Compound  Space group  System  Functional  Result  experiment
Sc2Ni6Si  -  (100) surface slab, about 8 Å thick (on the ordered crystal's own axes)  DFT (PBEsol)  a-axis lattice constant 5.018 Å; unit cell dimension b 5.497 Å; average nearest-neighbor distance ⟨dNN⟩ 2.325 Å; thickness t measured between outermost atomic centres 6.521 Å  -
cubic ScHfCuGa  F-43m  -  r2SCAN meta-GGA  a-axis lattice constant 6.552 Å; crystal density 8.423 g/cm3; average nearest-neighbor distance ⟨dNN⟩ 2.837 Å; smallest interatomic separation 2.837 Å  -
tetragonal Ta9ZnPd26  I4/mmm  -  r2SCAN meta-GGA  a-axis lattice constant 11.70 Å; c-axis length 7.979 Å  -
monoclinic BaC2  C2/c  -  HSE06 hybrid DFT  a-axis lattice constant 7.567 Å; unit cell dimension b 4.765 Å; c-axis length 8.192 Å; crystal density 3.837 g/cm3; average nearest-neighbor distance ⟨dNN⟩ 1.819 Å; β angle of the conventional unit cell 109.0 degrees  BaC2 (I4/mmm): density 3.9 g/cm³ (X-ray density)